First-principles data

Q: What does harmonic transition-state theory on rev-vdW-DF2 give for the reaction Ru(EtCp)(dmpd)* → Ru(CH3C(CH)CHC(CH2)CH3)(EtCp)* + H* on Ru(10-15) precovered with 5.9 CO per nm² (1.69 nm² cell, dmpd: 2,4-dimethylpentadienyl) (remark: this method missed its lab check on clean surfaces' barriers; the barrier may be too high, as the path starts above the reactants' lowest state; may be too fast, as any rise to the separated fragments isn't counted)?
A: The log10 of the forward rate coefficient in s⁻¹ at 200 °C is 9.5, the log10 of the forward rate coefficient in s⁻¹ at 300 °C is 10.4 and the log10 of the forward rate coefficient in s⁻¹ at 400 °C is 11.0.

Task: estimate the optB88-vdW on rev-vdW-DF2 geometries result for an ordered monolayer of the carboxylic acid C7H6O2 (R-COOH → RCOO* + H*, R = phenyl, H* on a surface anion) on bare rutile TiO₂(110) (3.49 molecules per nm², 2 per cell) (remark: not checked against measurements; sensitive to the slab's thickness).
Answer: average reaction energy per adsorbate (uncoated surface and gas as reference, negative = favourable) -2.07 eV

Q: What does rev-vdW-DF2 give for a bilayer of ZrSSe (S-Zr-Se from the bottom) on PtSe2 in AbC AbC stacking (sites lettered from the bottom, anions in capitals, strained to a common lattice) (remark: not checked against measurements)?
A: The potential step (top vacuum minus bottom vacuum) is -3.9 mV, the interlayer shear frequency ω_S in the rigid-layer model is 18.9 cm⁻¹ and the interlayer breathing frequency ω_LB in the rigid-layer model is 31.5 cm⁻¹.

Q: What does HSE06 on r2SCAN geometries give for an O atom (bonded to 2 Ga and 2 Zn; to 2 Ga and 1 Zn without the defect; 3.22 Å from the defect) at an O vacancy with one H 2.4 Å away (charge -1; as H on metal; the missing O was bonded to 1 Ga and 2 Zn; the metals nearest to the vacant site are Zn at 1.5 Å, Ga at 1.6 Å, Zn at 1.6 Å, Zn at 3.5 Å and Ga at 3.6 Å) in amorphous InGaZnO4 of low density (5.24 g/cm³) (remark: such values missed their lab check; a learned potential made the glass; metals trap two of the electrons, and in HSE06 such forms are almost never as stable as charge +1)?
A: The electric quadrupole coupling constant C_Q of the O-17 nucleus is 3.69 MHz.